Calculated properties

[r2SCAN] triclinic Ga3ZnTc5Si6 in P-1: static dielectric constant = 46
[r2SCAN] orthorhombic hydrogen fluoride (HF) in Cmc21: static dielectric constant = 3
[r²SCAN+D4] rhombohedral Li4SeBr2 in R3m: static dielectric constant = 7
[r²SCAN+rVV10] tetragonal HgK2O2 in I4/mmm: static dielectric constant = 6
[r²SCAN+D4] beta-mercuric peroxide: static dielectric constant = 9
[r²SCAN+rVV10] tetragonal Al2NaKTe4 in I422: static dielectric constant = 16
[r2SCAN] BaCaTi2O6 in R3: static dielectric constant = 59
[r²SCAN+rVV10] monoclinic GaSr2GeP in P21/m: static dielectric constant = 22
[r2SCAN] orthorhombic oxovanadium(V) phosphate (VO(PO4)) in Pnma: static dielectric constant = 9
[r²SCAN+rVV10] orthorhombic SnPdS in Pca21: static dielectric constant = 32
[r²SCAN+rVV10] rhombohedral dibismuth tritelluride: static dielectric constant = 74 [measured: static permittivity = 360 (in the basal plane, 298 K, from oscillator fit, free-carrier term separated, infrared reflectance)]
[r²SCAN+rVV10] Rb2CdF4 in I4/mmm: static dielectric constant = 10